Computed values

* MnFeN2 (P-3m1): DFT (r2SCAN) modulus of rigidity (G) 112 GPa, elastic modulus 283 GPa
* Hf₂NiRu (Fm3̄m): DFT (r2SCAN) modulus of rigidity (G) 62.6 GPa, elastic modulus 168 GPa
* Al2CO (Pna21): r2SCAN+rVV10 modulus of rigidity (G) 92 GPa, elastic modulus 233 GPa
* wurtzite cadmium(II) sulfide: r2SCAN+rVV10 modulus of rigidity (G) 16 GPa, elastic modulus 44 GPa; vs expt.: shear modulus 15 GPa, Young's modulus 45 GPa
* Y₃N₂ (R3̄m): r2SCAN+rVV10 modulus of rigidity (G) 50 GPa, elastic modulus 128 GPa
* Sc₆CuSn₂ (P6̄2m): r2SCAN+rVV10 modulus of rigidity (G) 38 GPa, elastic modulus 98 GPa
* TaV2Al (Fm-3m): DFT (r2SCAN) modulus of rigidity (G) 92 GPa, elastic modulus 230 GPa
* Heusler Pd₂HfIn: DFT (r2SCAN) modulus of rigidity (G) 38 GPa, elastic modulus 107 GPa
* SrZnO₂ (strontium zincate) (Pnma): DFT (r2SCAN) modulus of rigidity (G) 55 GPa, elastic modulus 139 GPa
* K₃W₄O₁₂ (Im3̄m): DFT (r2SCAN) modulus of rigidity (G) 142 GPa, elastic modulus 354 GPa
* Sc₂NbMoC₃H (R3m): DFT (r2SCAN) modulus of rigidity (G) 135 GPa, elastic modulus 331 GPa
* Na4Mg3CdZn4Al4S16 (I-4): DFT (r2SCAN) modulus of rigidity (G) 19 GPa, elastic modulus 52 GPa
* Sr₂SiB₂O₇ (P4̄2₁m): DFT (r2SCAN) modulus of rigidity (G) 85 GPa, elastic modulus 213 GPa
* Pa₂SnO₂ (I4/mmm): DFT (r2SCAN) modulus of rigidity (G) 50 GPa, elastic modulus 132 GPa
* Ta8CoSi3 (P4/nnc): DFT (r2SCAN) modulus of rigidity (G) 145 GPa, elastic modulus 360 GPa
* Ti₄Ta₉V₅Ge₆C₁₂ (P3m1): DFT (r2SCAN) modulus of rigidity (G) 135 GPa, elastic modulus 338 GPa
* InGaTeO₆ (P321): r2SCAN+rVV10 modulus of rigidity (G) 78 GPa, elastic modulus 206 GPa
* CoNiSi₄ (R3̄m): DFT (r2SCAN) modulus of rigidity (G) 88 GPa, elastic modulus 228 GPa
* Mn₄Fe₈AlB₄ (P4̄m2): DFT (r2SCAN) modulus of rigidity (G) 102 GPa, elastic modulus 257 GPa
* hexagonal lanthanum(III) oxide: DFT (r2SCAN) modulus of rigidity (G) 43 GPa, elastic modulus 115 GPa
* Lu₂Hf₄Ga₃N₃ (Cmcm): DFT (r2SCAN) modulus of rigidity (G) 89 GPa, elastic modulus 221 GPa
* Ta₃P (I4̄): DFT (r2SCAN) modulus of rigidity (G) 94 GPa, elastic modulus 249 GPa
* KC₉ (P6̄2m): DFT (r2SCAN) modulus of rigidity (G) 72 GPa, elastic modulus 174 GPa
* Zr₃BeB₅ (Amm2): DFT (r2SCAN) modulus of rigidity (G) 214 GPa, elastic modulus 485 GPa
* ThPa₃Hf₂Si₂N₄ (I4̄m2): DFT (r2SCAN) modulus of rigidity (G) 102 GPa, elastic modulus 261 GPa
* Hf₇Ti₂CdSn₂ (P4/mmm): DFT (r2SCAN) modulus of rigidity (G) 57 GPa, elastic modulus 146 GPa
* HfTa₃N₆ (P2₁/m): DFT (r2SCAN) modulus of rigidity (G) 150 GPa, elastic modulus 386 GPa
* inverse spinel Mg2SnO4 (Imma): DFT (r2SCAN) modulus of rigidity (G) 75 GPa, elastic modulus 192 GPa
* Hf₂Si (dihafnium silicide) (I4/mcm): DFT (r2SCAN) modulus of rigidity (G) 109 GPa, elastic modulus 263 GPa
* Ca(BF₄)₂ (calcium tetrafluoroborate) (P4/nnc): DFT (r2SCAN) modulus of rigidity (G) 18 GPa, elastic modulus 44 GPa
* Mn₄Fe₁₀AlB₄ (P4̄2m): DFT (r2SCAN) modulus of rigidity (G) 103 GPa, elastic modulus 259 GPa
* LiC₉ (P6/mmm): DFT (r2SCAN) modulus of rigidity (G) 118 GPa, elastic modulus 281 GPa